Computed values

Crystal	Space group	Case	Functional	Remark	Result
ScSeS(1 0 0) slab	#4	14.7 Å film	WC	doubtful: the cells may differ in a second way, such as a distortion that only some of them made, so their differences needn't come from the stated change	ionization potential 4.49 eV
pyrite-type PdSe2	-	Sc_Pd, 1 in 8	r2SCAN+SOC	-	D(E) averaged from about 0.4 eV below to about 0.4 eV above E_F 0.574 states/eV per atom
NpO2F2	#166	atomically thin sheet, 2 layers	rVV10	doubtful: the gap is so narrow that the bands may be inverted	reciprocal of the direction-averaged inverse hole effective mass 7.640 m0
Ba3W2O9 (barium tungsten oxide)	#167	Gd_Ba, 1 in 6	DFT (r2SCAN)	-	substitutional energy 1.53 eV
Sc2Se3 (scandium selenide)	-	Y_Sc in a sheet, 1 in 14	GW (G0W0@PBEsol)	-	calculated largest E_g near the Fermi energy 2.944 eV; calculated occupied-unoccupied gap 2.944 eV
intermetallic Ti3Cu2Al	#123	Pt_Cu, 1 in 8	DFT (r2SCAN)	-	substitutional energy -1.83 eV
intermetallic LaSc2Al3(1 1 0) slab	#123	9.8 Å film	hybrid DFT (HSE06)	-	D(E) averaged from about 0.2 eV below to about 0.2 eV above E_F 0.317 states/eV per atom
V5Ru6Si (vanadium ruthenium silicide)	#65	Va_V^× (next to 8 Ru), 36-atom cell, from the pure elements	optB86b-vdW	doubtful: it includes the strain energy of another functional's geometry	E_f 1.52 eV
intermetallic Ag3Cu	#123	v_Ag^× (site 1 of 4), 32-atom cell, Cu-rich	PET-MAD-S 1.6 (machine-learned potential)	-	E_f 1.15 eV
TiSiNbGe3	#5	v_Ge^× (next to 6 Ge, 2 Nb, 3 Si and 3 Ti), 36-atom cell	HSE12s	-	D(E) averaged from about 0.4 eV below to about 0.4 eV above E_F 0.281 states/eV per atom
Fr2NaAsBr6	Fm-3m	Ti substituting for As, 1 in 4	hybrid DFT (HSE06)	doubtful: it includes the strain energy of another functional's geometry	substitutional energy -4.38 eV
intermetallic VCrFe2	#216	W_Cr, 1 in 8	DFT-PBEsol	-	D(E) averaged from about 0.4 eV below to about 0.4 eV above E_F 1.058 states/eV per atom; spin polarization near the Fermi level 22.52 %; total spin magnetic moment of the cell 24.2 Bohr magnetons; largest local spin magnetic moment μ_spin 1.849 Bohr magnetons
TiRuGe (titanium ruthenium germanide)	#62	As_Ge, 1 in 8	DFT-PBEsol	-	D(E) averaged from about 0.4 eV below to about 0.4 eV above E_F 0.604 states/eV per atom
TaNb4Ge3 (tantalum niobium germanide)	#15	Nb_Ge^× (next to 8 Nb and 2 Ta), 32-atom cell	DFT (r2SCAN)	-	D(E) averaged from about 0.4 eV below to about 0.4 eV above E_F 0.563 states/eV per atom
BaNi2Si	R-3m	(10-10) surface, 11.6 Å film	r2SCAN+rVV10	-	D(E) averaged from about 0.2 eV below to about 0.2 eV above E_F 0.661 states/eV per atom
Nb3Si2 (niobium silicide)	#127	-	AM05	-	D(E) averaged from about 0.4 eV below to about 0.4 eV above E_F 0.601 states/eV per atom
intermetallic TaMo10(1 0 0) slab	#12	11.2 Å film	DFT (r2SCAN)	-	D(E) averaged from about 0.2 eV below to about 0.2 eV above E_F 0.721 states/eV per atom
Cu2CrS4 (copper chromium sulfide)	#111	atomically thin sheet, 1 layer	hybrid DFT (HSE06)	doubtful: the run may have ended in a false, metastable or unconverged electronic or spin state	ionization potential 6.02 eV
NbSe2Cl2	#2	atomically thin sheet, 1 layer	TASK	-	calculated E_g (direct) 1.677 eV
intermetallic MnGa12(0 0 1) slab	#204	3.7 Å film	HSE12s	doubtful: it includes the strain energy of another functional's geometry	surface energy σ 0.48 J/m^2
intermetallic Pd3Ag	#65	Zn_Pd (next to 4 Ag and 8 Pd), 1 in 27	DFT (r2SCAN)	-	lattice parameter a 5.547 Å; unit cell dimension b 8.016 Å; length of lattice vector c 2.767 Å; avg. dopant–NN distance (12 neighbors) 2.768 Å; volumetric strain based on volume per atom -0.288 %
In2AlAs3 (indium aluminum arsenide)	#20	(1 1 0) face, 16.9 Å film	hybrid DFT (HSE06)	-	calculated E_g (direct) 1.534 eV
Sr2Au4AlSn3	P-4m2	-	WC	-	D(E) averaged from about 0.4 eV below to about 0.4 eV above E_F 0.388 states/eV per atom
Cu2InFeSe4 (copper indium iron selenide)	#121	-	hybrid DFT (HSE06)	-	largest local spin magnetic moment μ_spin 3.816 Bohr magnetons